When the (001) surface of Fe4Co (C2/m) (10.3 Å film) is calculated with PBEsol (remark: doubtful), the work function φ is 4.77 eV. We ran LDA on a (11-20) slab of palladium monotelluride (approximately 10 Å thick) and found that its work function φ is 5.07 eV. When the iron monoboride (001) surface (Pnma) (t_film = 9.9 Å) is calculated with MACE-MPA-0 (machine-learned potential), the surface energy γ is 2.82 J/m^2. When W substituting for Nb in ZrNbC2 (R-3m) (1 in 7) is calculated with PBEsol, the substitution energy E_sub is 1.27 eV. When the nickel monosilicide (010) surface (Pmmn) (t_film = 9.8 Å) is calculated with r2SCAN, the density of electronic states g(E) within roughly 0.2 eV on either side of the Fermi level is 0.345 states/eV per atom. We ran PBEsol on a (100) slab of germanium telluride (approximately 12 Å thick) and found that its ionization potential is 4.25 eV. When Sb2SiZn (P3m1) is calculated with LDA, the ΔEf is 0.22 eV/atom. We ran LDA on CGe2Si3 (I-4m2) and found that its a is 3.590 Å and its c-axis length is 15.52 Å. When a neutral Nb vacancy in TaNbO5 (Pmm2) (28-atom cell, from the pure elements) is calculated with MACE-MPA-0 (machine-learned potential), the formation enthalpy is 12.01 eV. We ran PBE+D3(BJ) on AsIn2Sb (P-4m2) and found that its average volume per atom is 31.9 Å³ per atom. When neutral Hf_Ti (site 1 of 2) in HfN4Ti3 (C2/m) (32 atoms/cell) is calculated with PBEsol, the density of electronic states g(E) within roughly 0.4 eV on either side of the Fermi level is 0.388 states/eV per atom. We ran r2SCAN on Al3GaIn2N6 (P3m1) and found that its computed largest gap near EF is 1.511 eV and its computed occupied-unoccupied gap is 1.511 eV. We ran LDA on a neutral Al vacancy (site 2 of 2) in Sc3InAl2N6 (C2) (36-atom cell) (remark: doubtful: the moment doesn't fit the electron count, so bands are partly filled on this k-mesh) and found that its total spin moment ms of the cell is 2.18 μ_B and its largest atomic spin magnetic moment is 0.343 μ_B. We ran PBEsol on a (0001) slab of Ba3GaN3 (thickness t ≈ 8 Å (ordered-cell indices), In substitution at the outermost Ga sites) and found that its ionization potential is 3.10 eV. When S_O (site 2 of 6) in AlGa3O6 (Cm) (1-in-18 replacement) is calculated with PBE, the a is 12.52 Å, the cell parameter along the b axis is 3.109 Å, the c-axis length is 5.891 Å, the doped-site bond distance d_avg, averaged over the 3 nearest neighbours is 2.191 Å and the relative change in volume per atom is 4.099 %. We ran LDA on the AuPdSn8 (010) surface (C222) (t_film = 17.4 Å) (remark: doubtful) and found that its density of electronic states g(E) within roughly 0.2 eV on either side of the Fermi level is 0.454 states/eV per atom. When the (11-20) surface of CuPt-ordered Ga2AsSb (R3m) (6.4 Å film) is calculated with PBE, the electron affinity χ is 4.61 eV. We ran r2SCAN on zinc-blende magnesium selenide and found that its a is 5.939 Å, its ρ is 3.275 g/cm3, its avg. NN distance rNN is 2.572 Å and its shortest interatomic distance is 2.572 Å. In the lab, MgSe (rock salt, Fm-3m) shows a density of 4.21 g/cm³. We ran GFN1-xTB (tight binding) on MoNbSe4 (P-6m2) (remark: doubtful: it relaxed to a cell whose proportions differ from the given one's by over 8%) and found that its density of electronic states g(E) within roughly 0.4 eV on either side of the Fermi level is 0.581 states/eV per atom. When a sheet of Hf4SeS7 is calculated with PET-OMAD-S (machine-learned potential) (remark: doubtful: the cell and its end members may not have kept one structure), the E_mix (reference: HfSe2 and HfS2 sheets of the same type) is -0.323 meV/atom. We ran PBEsol on the Sr-122 (101) surface (I4/mmm) (t_film = 3.8 Å) (remark: doubtful) and found that its computed bandgap is 0.19 eV. When the Cu2Sb-type manganese aluminum germanide (001) surface (t_film = 17.5 Å) is calculated with PBE, the density of electronic states g(E) within roughly 0.2 eV on either side of the Fermi level is 0.473 states/eV per atom, the spin polarization ratio near the Fermi energy is -15.28 % and the largest atomic spin magnetic moment is 2.062 μ_B. When the 2H-zinc sulfide (11-20) surface (t_film = 7.6 Å) is calculated with PBEsol, the ionization potential is 6.21 eV. As measured, ZnS (phase not stated) has an ionisation energy of 7.5 eV (photothreshold). We ran HSE06@PBE on the PbFCl-type BrFSr (100) surface (t_film = 10.5 Å) and found that its computed smallest direct gap is 5.334 eV.